Computed values

HSE06 gives Fe1 O8 Pt1 Sr4 (#65) a calculated Eg of 0.93 eV.

HSE06 gives Na2 P2 S6 (#11) a calculated Eg of 3.15 eV.

HSE06 predicts that Na1 O1 Rb1 (#129) has a calculated Eg of 3.68 eV.

HSE06 gives yttrium oxycyanamide (Y2O2(CN2)) (#194) a calculated Eg of 5.18 eV.